Compound & Symmetry & System & Functional & Remark & Result \\
\hline
CaYAl$_{8}$ & Cmmm & - & PBE+U & - & density of states within about 0.2 eV of the Fermi level 0.540 states/eV per atom \\
GaAlNP & Pmm2 & (010) biaxial strain, ε = +0.5% & rVV10 & doubtful & density of states within about 0.2 eV of the Fermi level 0.032 states/eV per atom \\
Se & Pmma & - & PBE & - & density of states within about 0.2 eV of the Fermi level 0.499 states/eV per atom \\
La$_{2}$Sb & I4/mmm & - & PBE & - & density of states within about 0.2 eV of the Fermi level 1.368 states/eV per atom \\
Au2InSnSb2 & R3m & +1.5% uniaxial strain along [0001], other dimensions held & PBE & - & density of states within about 0.2 eV of the Fermi level 0.457 states/eV per atom; energy relative to the unstrained cell 1.260 meV/atom; uniaxial stress, positive in tension 0.955 GPa \\
MgPd$_{2}$Sn$_{2}$ & P4/nmm & - & r2SCAN & doubtful & density of states within about 0.2 eV of the Fermi level 0.397 states/eV per atom \\
Pd$_{2}$Ag & Cmcm & at a pressure of 8 GPa & PBEsol & - & density of states within about 0.2 eV of the Fermi level 0.890 states/eV per atom \\
HfFe$_{2}$ & Fd$\bar{3}$m & FM & PBE & - & density of states within about 0.2 eV of the Fermi level 0.806 states/eV per atom; spin polarisation near the Fermi level -2.60 %; largest spin moment on one atom 1.715 μB \\
HfMoC & P31m & - & PBE & - & density of states within about 0.2 eV of the Fermi level 0.577 states/eV per atom \\
CSi$_{7}$ & Amm2 & (100) biaxial strain, ε = +1.2% & GFN1-xTB (tight binding) & - & density of states within about 0.2 eV of the Fermi level 0.142 states/eV per atom; energy relative to the unstrained cell 3.331 meV/atom; mean in-plane stress, positive in tension 2.346 GPa \\
Li$_{2}$MgIn & Fm$\bar{3}$m & - & rev-vdW-DF2 & - & density of states within about 0.2 eV of the Fermi level 0.311 states/eV per atom; mean Fermi velocity 10.03 10⁵ m/s \\
In4AlP2Sb3 & R3m & on the lattice of In4AlAs2Sb3 & PBEsol & doubtful & density of states within about 0.2 eV of the Fermi level 0.043 states/eV per atom \\
HfSi$_{2}$C$_{3}$ & P3m1 & - & optB88-vdW & - & density of states within about 0.2 eV of the Fermi level 0.232 states/eV per atom \\
Ta2S5 & P2/m & at 3 GPa & PBEsol & - & density of states within about 0.2 eV of the Fermi level 0.530 states/eV per atom; enthalpy relative to the Cmmm structure 0.180 meV/atom \\
TiZr$_{2}$N$_{3}$ & P$\bar{3}$m1 & - & PBE+rVV10L & - & density of states within about 0.2 eV of the Fermi level 0.354 states/eV per atom \\
rock-salt HfN & Fm$\bar{3}$m & (001) biaxial strain, ε = +2.25% & PBE+rVV10L & - & density of states within about 0.2 eV of the Fermi level 0.318 states/eV per atom; mean Fermi velocity 10.32 10⁵ m/s; energy relative to the unstrained cell 22.58 meV/atom; mean in-plane stress, positive in tension 13.20 GPa \\